Li3Mg2BiTe2 (I-4m2), interstitial H / r2SCAN, against HSE06's band edges / donor energy level below the bottom of the conduction band 1.59 eV / E_A − E_V 0.56 eV / deepest defect level measured from the nearest band edge 0.56 eV
LaAcTh4 intermetallic (P-3m1) / r2SCAN+rVV10 / net magnetic moment μ 0.00 μ_B/atom
palladium gold telluride (PdAuTe2) (P4/mmm) / r2SCAN+rVV10 / density 10.02 g/cm³ / energy relative to competing phases 217 meV atom⁻¹ / cohesive energy of the solid 3.36 eV per atom / DOS at the Fermi level 0.42 per eV per atom
Be4TeSe3 (I-42m) / vdW-DF-cx / atomic volume 18.4 Å³ per atom